Simulation summary

With rev-vdW-DF2, we obtain for an ordered monolayer of the phosphonic acid C12H11O3P (R-PO(OH)2 → RPO3H* + H*, R = biphenyl-4-yl, H* on a surface anion) on bare monoclinic HfO2(-111) substrate (4.58 molecules/nm², 2 per cell) (remark: a proton has passed between the heads, so the equation gives their average form) an average number of bonds to the surface of 1.5 per molecule and a mean d(O_mol–Hf_surf) of 2.20 Å.
With ωB97X-D3(BJ), we obtain for the reactant complex of the gas-phase ligand exchange Ir(MeCp)(chd) + AlH3 → IrH(chd) + AlH2(MeCp) (singlet; chd: 1,3-cyclohexadiene) an aluminum–carbon distance for the bond that the reaction forms of 2.84 Å and an Al–C Mayer BO (bond made in the reaction) of 0.15.
Calculations on gaseous Ti(OtBu)3⁻ (singlet, anion of: tris(tert-butoxo)titanium) with ωB97X-D3(BJ) yield a shortest Ti–O bond length (central atom to ligand) of 1.840 Å, a longest Ti–O distance from the central atom to a ligand of 1.863 Å, a smallest ∠(O–Ti–O) of 118 degrees and a widest angle at titanium between two Ti–O bonds of 122 degrees.
Calculations on H interstitial near the amorphous HfO2/amorphous SiO2 interface (on the a-SiO2 side, 2.3 Å from interface 2, bonds: 1 O at charge +1, 1 Si at charge -1) with HISS (remark: one site in one model; a metastable level in HSE06; includes a wider rearrangement of the stack; the H stays a proton, with its electrons on the stack's own atoms; not converged with the cell's size; the same calculation in HSE06 missed its lab check) yield a (0/-1) charge transition level above the VBM of amorphous HfO2 of 2.99 eV.
Calculations on H_i defect in amorphous In-Ga-Zn oxide, cation ratio In:Ga:Zn = 2:1:2 (average of all samples) with HSE06 (relaxed in HSE06) (remark: a learned potential made the glass; not checked against measurements; the RPA puts such levels lower in energy) yield an energy below the CB edge at which the formation energies of the most stable +1 site and the most stable -1 site cross (hydride only for charge -1) of -1.03 eV.
With HSE06 on r2SCAN+rVV10 geometries, we obtain for the tetragonal P42/nmc phase of Hf0.5Zr0.5O2 with Y (12.5% of cation sites) and Ge (6.25% of cation sites), charge-balanced by vacancies on 3.12% of the O sublattice (no applied stress, one SQS realization with cell contents Hf13Zr13Y4Ge2O62) (remark: not checked against measurements) a calculated Eg (counting any defect levels) of 5.5 eV.
With HSE06-D3(BJ)//r2SCAN+rVV10 with a ωB97M-V cluster correction, we obtain for the etch step (*Si)2SiH2 → the surface without it + SiH2(g) (SiH2 leaving; once the site has reacted with 1 H2) on H-terminated Si(100)-(2×1) (one H per dimer atom) (cell area 1.18 nm²) (remark: r2SCAN+rVV10 missed its lab check on barriers; no saddle was found) an activation energy of 4.80 eV.
Calculations on dissociation of adsorbed CH3CCH2 into CH2CCH2* and H* on Si-terminated t-WSi2(112) (tetragonal) with harmonic transition-state theory on optB88-vdW//rev-vdW-DF2 (remark: the same calculation in rev-vdW-DF2 missed its lab check on barriers) yield a log10 k_fwd (s⁻¹) at 200 °C of -0.6, a log10 k_fwd (s⁻¹) at 300 °C of 1.4, a log10 k_fwd (s⁻¹) at 400 °C of 2.9 and a base-10 logarithm of the per-site reverse rate constant in s⁻¹ at 300 °C and unit coverages of 2.7.
With B2GP-PLYP-D3(BJ)//ωB97X-D3(BJ), we obtain for the gas-phase dissociative electron attachment e⁻ + Ir(C5Me5)(C2H4)2 → Ir(C5Me5)(C2H4)⁻ + C2H4 (remark: not checked against measurements) a thermodynamic threshold energy at 0 K of 1.63 eV.
Calculations on Se-substitutional N in freestanding ML 1T-PtSe2 with r2SCAN+rVV10 (remark: a lower bound, as the guest's own compounds aren't counted; not checked against measurements) yield a defect formation energy in the neutral charge state, Pt-rich limit, N2 gas as the N reservoir of 2.66 eV and a defect formation energy in the neutral charge state, Se-rich limit, N2 gas as the N reservoir of 3.19 eV.
With scalar-relativistic LDA, we obtain for an isolated V⁰–Hg⁰ atom pair (zero of energy at infinitely separated atoms, lowest electronic state obtained) (remark: not checked against measurements) an interatomic potential at 0.3 Å of 10214.2 eV, an interatomic potential at 0.35 Å of 6815.7 eV, an interatomic potential at 0.4 Å of 4653.1 eV, an interatomic potential at 0.45 Å of 3274.6 eV, an interatomic potential at 0.5 Å of 2372.9 eV and an interatomic potential at 0.6 Å of 1312.8 eV.
With r2SCAN-D4//ωB97X-D3(BJ), we obtain for the gas-phase ion-pair formation e⁻ + Te(iPr) → Te⁻ + iPr⁺ + e⁻ (remark: not checked against measurements; a structure keeps a stray imaginary mode) a thermodynamic threshold energy at 0 K of 7.40 eV.
Calculations on an O atom (neighbours Ga at 1.87 Å (which has 4 O), Ga at 1.88 Å (5 O), Ga at 1.89 Å (4 O); 2.4 Å from the defect) at an O vacancy (charge 0; the missing O was bonded to 4 Ga; nearest metals Ga at 1.5 Å, Ga at 1.8 Å, Ga at 2.3 Å, Ga at 2.3 Å and Ga at 3.4 Å) in glassy Ga2O3 with r2SCAN with half a core hole (remark: such values missed their lab check; a learned potential made the glass) yield a defect-induced shift of the same atom's O K-edge onset of -0.09 eV and an O K-edge XAS centroid shift vs. the same atom in the defect-free structure of -0.31 eV.
With scalar-relativistic PBE0, we obtain for an isolated Ne⁰–Nb⁰ atom pair (zero of energy at infinitely separated atoms, lowest electronic state obtained) (remark: not checked against measurements) an interatomic potential at 0.2 Å of 7805.9 eV, an interatomic potential at 0.25 Å of 4871.2 eV, an interatomic potential at 0.3 Å of 3177.3 eV, an interatomic potential at 0.35 Å of 2164.7 eV, an interatomic potential at 0.4 Å of 1536.3 eV and an interatomic potential at 0.45 Å of 1127.1 eV.
Calculations on the (21-30)-plane 180° domain wall of wz-ZnS (IDB* inversion domain boundary, kinks every 2½ unit cells, wall step by motion of these kinks, biaxial strain of +2% normal to the c axis) with LDA on r2SCAN+rVV10 geometries (remark: not checked against measurements) yield an areal energy density of the domain wall of 172.5 mJ/m² and a DW migration barrier (whole wall, one step) of 85.6 mJ/m².
With a mean-field microkinetic model on optB88-vdW//rev-vdW-DF2 (worse than guessing on published processes), we obtain for thermal ALD of Ir on Ir(111) from IrF6, then CH3OH (doses: 10 Pa for 2 s then 100 Pa for 10 s, with 5 s purges) (remark: this model missed its lab check; no growth of Ir, with solid C favoured; that may be false, as this functional puts deposition too far uphill; not yet steady) a net Ir loading per cycle at T = 200 °C of 0.00 atoms/nm².
Calculations on the gas-phase dissociation GeF2Cl2⁺ → GeF2Cl + Cl⁺ with ωB97M-V//ωB97X-D3(BJ) (remark: not checked against measurements) yield an energy change on dissociation at 0 K of 4.81 eV.
With DFT-PBEsol, we obtain for an anatase TiO2 supercell of 16 formula units with 1 Ti replaced by Pb and 1 O vacancy (minimum-energy configuration among those sampled, fully optimized, Pm symmetry, axes as in undistorted anatase, ordered a ≤ b) (remark: not checked against measurements; the cell is polar, so this may be a frozen ferroelectric's response; includes local shifts around the defects) a P_ionic from formal oxidation states of 10.8 μC/cm2.
With r2SCAN+rVV10, we obtain for fluorine-modified β-Si3N4(10-10), obtained from the clean surface by replacing 4.5 N/nm² with 3 F apiece (1.32 nm² supercell) (remark: a rebuilt layer, which a real surface needn't reach) a ⟨q_Bader⟩, added F, CN_Si = 1 of -0.86 e and a r(F-Si), average bond length for added F atoms bonded to 1 Si of 1.572 Å.
With DFT (r2SCAN), we obtain for the Ni(Si) defect in zinc-blende SiGe (ordered-alloy cell, N↑ − N↓ equivalent to 1 μB with defect charge +1 and 2 μB with defect charge 0) (remark: the same atoms are lower as another defect; the spin is unsure) a ΔQ (+1/0) of 1.35 amu^½ Å and a maximum atomic displacement between charge states +1 and 0 of 0.06 Å.
Calculations on silicon–carbon bond scission by the OH⁻ ion in water for SiC or SiCO modeled as the cluster Si(CH2SiH3)2F-CH2SiH3 (associative pathway, 3 additional explicit waters, etchant concentration 1 mol/L) with ωB97M-V/SMD//B3LYP-D4 (remark: this method missed its lab check) yield an activation free energy at 25 °C (largest rise from the reactants or any earlier minimum) of 102.5 kJ mol⁻¹, a log10 of the reaction rate per bond in 1/s from the Eyring equation at 25 °C with 1 M etchant of -5.2 and a common logarithm of the per-bond second-order rate constant k2 in L mol⁻¹ s⁻¹ (Eyring theory, 25 °C, infinite dilution) of -5.2.
Calculations on the gas-phase dissociative ionization e⁻ + HCNH → HCN + H⁺ + 2 e⁻ (parent molecule: iminomethyl radical) with B2GP-PLYP-D3(BJ)//ωB97X-D3(BJ) (remark: not checked against measurements) yield a thermodynamic threshold energy at 0 K of 14.28 eV.
With transition-state theory on HSE06-D3(BJ)//r2SCAN+rVV10, we obtain for the ligand transfer F* + Si(CH3)4 → CH3* + SiF(CH3)3, which hands CH3 to a top In atom (originally bonded to 6 F) on InF3(01-12) (1.17 nm² cell) (remark: r2SCAN+rVV10 missed its lab check on barriers; a lower path may exist) a log10 of the first-order rate constant in s⁻¹ for reaction of the adsorbed reactant at 150 °C of 2.2, a log10 of the first-order rate constant in s⁻¹ for reaction of the adsorbed reactant at 250 °C of 4.2 and a log10 of the first-order rate constant in s⁻¹ for reaction of the adsorbed reactant at 350 °C of 5.5.
Calculations on a Ga atom (bonded to 4 O; 2.61 Å from the defect) at an O vacancy holding two H (charge 0; as two H on metals; the missing O was bonded to 3 In and 1 Ga; nearest metals Ga at 1.9 Å, In at 2.3 Å, In at 2.3 Å, In at 2.4 Å and In at 3.5 Å) in amorphous In-Ga-Zn oxide (In:Ga:Zn = 5:1:3) with DFT (r2SCAN) (remark: such values missed their lab check; a learned potential made the glass) yield a C_Q(⁷¹Ga) of 15.4 MHz and a quadrupolar asymmetry of 0.13.